DFT results

MACE-MPA-0 (machine-learned potential) predicts that Pb4SSeTe2 [Pm] has a mean atomic volume of 32.7 A^3/atom.
MACE-MPA-0 (machine-learned potential) predicts that the gallium zinc antimonide GaZnSb [F-43m] has a C11 of 33.43 GPa, a C12 of 39.47 GPa, a C44 of -22.23 GPa and a max. Γ phonon freq. (computed cell) of 116.8 cm⁻¹.
vdW-DF-C09 gives GaB2N3 [P3m1] a calculated band gap of 2.71 eV.
PBE+D2 gives a two-dimensional crystal of zirconium chloride ZrCl (two monolayers stacked with a 180° twist, chlorine above zirconium) a calculated band gap of 0.00 eV.